{"compound": "rhenium (Re)", "space_group": "P6_3/mmc", "system": "substrate-free layer, 1.78 nm thick, parallel to the (0001) plane, 8 atomic layers, 300 K, current along [11-20]", "method": "PBEsol on rescaled r2SCAN geometries", "remark": "not checked against measurements", "ballistic conductance per width [G₀/nm]": 23.8, "ballistic conductance per cross-sectional area [×10¹⁵ S/m²]": 1.04, "ratio to the bulk's ballistic conductance per area": 0.897, "ratio to the bulk's conductivity (at the same constant relaxation time)": 0.988}
{"compound": "monoclinic ZrO2", "space_group": "P21/c", "system": "Ta on Zr's site next to a vacancy of O, charge -3, on the O site with 3 Zr at 2.05 to 2.16 Å, atom: Ta with 4 O at 2.03 to 2.17 Å and 2 Zr at 2.77 to 2.83 Å, part of the defect", "method": "HSE06 ΔSCF on r2SCAN geometries", "remark": "such values missed their lab check, which had only other elements; the frozen core may make Ta's shifts 10 to 20% too large; less sure, as charge may have moved towards the hole", "core-level Ta 4f binding-energy shift (relative to Ta on Zr's site at charge +1) [eV]": -5.56}
{"compound": "HCOOH* → COOH* + H* step on the (111) facet of Rh precovered with 1.3 hfac per nm²", "system": "1.57 nm² cell, hfac: hexafluoroacetylacetonate", "method": "RPBE//rev-vdW-DF2", "activation barrier from the adsorbed reactant [eV]": 0.56, "reverse activation barrier from the separately adsorbed products [eV]": 1.01}
{"compound": "cluster of 5 niobium atoms on an octahedrally coordinated (1T) PtSe2 monolayer", "system": "lowest heaped or upright form", "method": "r2SCAN+rVV10", "remark": "the heaped form may be barely stable, or a saddle", "shortest Nb-Nb distance within the cluster [Å]": 2.44, "shortest distance to a surface Se atom [Å]": 2.43, "net Bader charge on the cluster [e]": 2.62, "net Hirshfeld spin moment on the cluster [μB]": 0.0, "adhesion energy against the free cluster frozen in this shape (positive if bound) [eV]": 8.10}
{"compound": "amorphous In-Zn mixed oxide with a molar In-to-Zn ratio of 1:2", "system": "O atom (bonded to 4 Zn; 2.78 Å from the defect) at interstitial H (charge -1; as H on metal; nearest metals Zn at 1.6 Å, In at 1.9 Å, Zn at 2.1 Å, Zn at 2.6 Å and Zn at 3.2 Å)", "method": "r²SCAN", "remark": "not checked against measurements; a learned potential made the glass; usually not the lowest form at this charge; without the cell's charged background, about 0.2 eV higher per unit of positive charge; with the core hole its sign may differ", "initial-state O 1s binding-energy shift (relative to its element's mean in the defect-free film) [eV]": -0.33, "initial-state O 1s binding-energy shift (relative to the same atom without the defect) [eV]": -0.13}
{"compound": "bilayer of GaSe-type GaInS2 (S-Ga-In-S from the bottom) on GaSe in AbbA BccB stacking", "system": "sites lettered from the bottom, anions in capitals, strained to a common lattice", "method": "rev-vdW-DF2", "remark": "not checked against measurements", "valence band maximum relative to the vacuum above [eV]": -6.192, "conduction band minimum relative to the vacuum above [eV]": -4.959}
{"compound": "amorphous Ga-Zn oxide (Ga:Zn = 5:1)", "system": "Ga atom (neighbours O at 1.81, 1.85 and 1.85 Å; H at 1.62 Å; nearest metal Ga at 3.09 Å; 1.62 Å from the defect) at an O vacancy holding two H (charge 0; as two H on metals; the missing O was bonded to 3 Ga; nearest metals Ga at 1.8 Å, Ga at 2.1 Å, Ga at 2.2 Å, Ga at 3.1 Å and Zn at 3.4 Å)", "method": "HSE06 ΔSCF on r2SCAN geometries", "remark": "not checked against measurements; a learned potential made the glass", "core-level Ga 2p binding-energy shift (relative to its element's mean in the defect-free film) [eV]": -0.24}
{"compound": "NbSi2", "space_group": "P6222", "system": "Hf on Nb's site", "method": "RPBE on r2SCAN geometries", "remark": "not checked against measurements", "solution energy (against bulk Hf and bulk Nb) [eV]": 0.23}
{"compound": "diamond cubic Si", "space_group": "Fd-3m", "system": "Au on Si's site next to Sn on Si's site, charge +1, spin 1, about C3v symmetry, nucleus: Si with 4 Si at 2.35 to 2.36 Å, 5.94 Å from the atom with the most spin, mean of 6 alike", "method": "HSE06", "remark": "the ground state is unsure", "net spin on the atom (in its Voronoi cell) [electrons]": 0.032, "net s spin on the atom (in its PAW sphere) [electrons]": 0.002, "net p spin on the atom (in its PAW sphere) [electrons]": 0.013, "net d spin on the atom (in its PAW sphere) [electrons]": 0.001}
{"compound": "monoclinic HfO2", "space_group": "P21/c", "system": "Mg on Hf's site next to W on Hf's site, charge +1, spin 1/2, about C1 symmetry, nucleus: O with 1 Mg at 2.01 Å and 2 Hf at 2.01 to 2.05 Å, 2.75 Å from the atom with the most spin", "method": "HSE06", "remark": "this charge is never the stable one", "principal ¹⁷O hyperfine value (smallest in size) [MHz]": -1.09, "principal ¹⁷O hyperfine value (middle in size) [MHz]": -1.16, "principal ¹⁷O hyperfine value (largest in size) [MHz]": -15.3, "core-polarization part of the isotropic ¹⁷O hyperfine coupling [MHz]": 3.72}
{"compound": "4H-silicon carbide", "system": "Cl–N complex (Cl_C–N_i), 4H polytype, charge -1, spin 1/2, on the hexagonal site of C, about Cs symmetry, nucleus: Si with 4 C at 1.84 to 1.90 Å and 1 Si at 2.51 Å, 2.51 Å from the atom with the most spin, mean of 2 alike", "method": "PBEsol on HSE06 geometries", "net spin on the atom (in its Voronoi cell) [electrons]": 0.040}
{"compound": "C-type yttrium oxide", "system": "Si–vacancy complex (Si_Y–V_O), charge +3, on the Y site with 6 O at 2.25 to 2.33 Å", "method": "r²SCAN", "remark": "such values missed their lab check", "initial-state O 1s binding-energy shift from the perfect crystal (mean over 2 atoms 3.7 Å from the defect's centre) [eV]": 0.79, "initial-state O 1s binding-energy shift from the perfect crystal (one atom 4.0 Å from the defect's centre) [eV]": 1.09, "initial-state O 1s binding-energy shift from the perfect crystal (one atom 4.3 Å from the defect's centre) [eV]": 0.76, "initial-state O 1s binding-energy shift from the perfect crystal (one atom 4.5 Å from the defect's centre) [eV]": 0.86}
{"compound": "amorphous In-Zn mixed oxide with a molar In-to-Zn ratio of 1:5", "system": "Zn atom (bonded to 4 O; 2.79 Å from the defect) at an O vacancy holding two H (charge +2; as one H on metal and a hydroxyl; the missing O was bonded to 4 Zn; nearest metals Zn at 1.7 Å, Zn at 2.0 Å, Zn at 2.2 Å, Zn at 2.6 Å and In at 3.1 Å)", "method": "LAK on r2SCAN geometries", "remark": "such values missed their lab check; a learned potential made the glass; includes a lasting rearrangement of the glass", "quadrupole coupling C_Q of ⁶⁷Zn [MHz]": 18.4}
{"compound": "O-transfer step from adsorbed CO2 to the Ir(100) surface, CO2* → CO* + O*", "method": "harmonic transition-state theory on RPBE//rev-vdW-DF2", "remark": "the reactant is unbound in this method, so this means little", "log10 of the forward rate constant in s⁻¹ (200 °C)": 13.0, "log10 of the forward rate constant in s⁻¹ (300 °C)": 13.1, "log10 of the forward rate constant in s⁻¹ (400 °C)": 13.1}
{"compound": "an O vacancy holding two H in amorphous InGaZnO4 of low density (4.75 g/cm³)", "method": "HSE06 (relaxed in HSE06)", "remark": "a learned potential made the glass; not checked against measurements; the RPA puts such levels lower in energy", "standard deviation over sites of the transition level (+2/0) [eV]": 0.17, "standard deviation over sites of the transition level (+2/0, after any downhill hop at each charge) [eV]": 0.18}
{"compound": "arsenic vacancy with 2 added hydrogen atoms near the interface of Al2O3 on As-terminated In0.5Ga0.5As(001)", "system": "1.1 Å into the In0.5Ga0.5As from interface 1, the upper As-terminated (001) face of In0.5Ga0.5As against Al2O3", "method": "r²SCAN", "remark": "one site in one model; not checked against measurements", "binding energy (positive if bound) relative to 2 free H atoms (charge +1 before and after) [eV]": 5.15, "binding energy (positive if bound) relative to 2 free H atoms (charge 0 before and after) [eV]": 5.15, "binding energy (positive if bound) relative to 2 free H atoms (charge -1 before and after) [eV]": 5.24, "binding energy (positive if bound) relative to 2 free H atoms (Fermi level at the VBM of In0.5Ga0.5As) [eV]": 5.15, "binding energy (positive if bound) relative to 2 free H atoms (Fermi level at mid-gap of In0.5Ga0.5As) [eV]": 5.15, "binding energy (positive if bound) relative to 2 free H atoms (Fermi level at the CBM of In0.5Ga0.5As) [eV]": 5.15}